orthorhombic ThP2 in Pnma, orthorhombic by r²SCAN => net magnetization 0.00 μB/atom
NaErMg2 in Fm-3m by GGA-PBEsol (remark: 4f moments left out) => net magnetization 0.00 μB/atom
hexagonal Ba3Rh(CN)3 in P6_3/m, hexagonal by r²SCAN => net magnetization 0.00 μB/atom
trigonal LiLuMgN2 in P3m1, trigonal by r²SCAN => net magnetization 0.00 μB/atom
tetragonal ordered Cs0.5Rb0.5N3 in P4/m, tetragonal by r²SCAN => net magnetization 0.00 μB/atom
triclinic LaNiF6 in P-1, triclinic by r2SCAN+U => net magnetization 0.00 μB/atom
monoclinic K2HfS2F2 in C2/m, monoclinic by r2SCAN+rVV10 => net magnetization 0.00 μB/atom
orthorhombic NaLi2(BF4)3 in Cmcm, orthorhombic by r²SCAN => net magnetization 0.00 μB/atom
CrB-type ThRh by r²SCAN => net magnetization 0.00 μB/atom
tetragonal Y2HfZrSb2 in P-4m2, tetragonal by r²SCAN (remark: the magnetic order is undecided) => net magnetization 0.14 μB/atom
CsTaB2O6 in Cm by r2SCANh => net magnetization 0.00 μB/atom
monoclinic LiAs in P2_1/c, monoclinic by r²SCAN => net magnetization 0.00 μB/atom
Ir2P in Fm-3m by r²SCAN => net magnetization 0.00 μB/atom
vacancy-ordered double perovskite Cs2PdBr6 in Fm-3m, cubic by HSE06+D3 => net magnetization 0.00 μB/atom
Th3Tl5 in Cmcm by r2SCAN+rVV10 => net magnetization 0.00 μB/atom
orthorhombic LiHCO2·H2O in Amm2, orthorhombic by vdW-DF3-opt2 => net magnetization 0.00 μB/atom
orthorhombic InTeCl in Pmmn, orthorhombic by optB86b-vdW => net magnetization 0.00 μB/atom
orthorhombic GaVO4 in Cmcm, orthorhombic by r²SCAN => net magnetization 0.00 μB/atom
Ca6HgSI6Cl6 in R-3 by r²SCAN => net magnetization 0.00 μB/atom
trigonal LiScTeSe in P3m1, trigonal by r2SCAN+rVV10 => net magnetization 0.00 μB/atom
hexagonal CaHgCd in P-6m2, hexagonal by r²SCAN => net magnetization 0.00 μB/atom
tetragonal NaMn2SbSe in I4mm, tetragonal by r²SCAN => net magnetization 0.00 μB/atom
orthorhombic Ac2GeTe7 in Cmm2, orthorhombic by r2SCAN+D4 => net magnetization 0.00 μB/atom
monoclinic NaHg2InO4 in C2/m, monoclinic by r2SCAN+rVV10 => net magnetization 0.00 μB/atom
orthorhombic Co8Al3B6 in Cmmm, orthorhombic by r²SCAN => net magnetization 0.00 μB/atom
trigonal LaAcO3 in P3m1, trigonal by r²SCAN => net magnetization 0.00 μB/atom
glaserite-type Na2BaMg(PO4)2 in P-3m1, trigonal by HSE => net magnetization 0.00 μB/atom
monoclinic CuZr3Te6 in C2/m, monoclinic by GGA-PBEsol => net magnetization 0.00 μB/atom
trigonal BaCa2GeF2 in P-3m1, trigonal by r²SCAN => net magnetization 0.00 μB/atom
La4Lu in R-3m by r²SCAN => net magnetization 0.02 μB/atom
UO3 in Cmmm by r2SCAN+rVV10 => net magnetization 0.00 μB/atom
tetragonal YRhSi3 in I4mm, tetragonal by GGA-PBEsol => net magnetization 0.00 μB/atom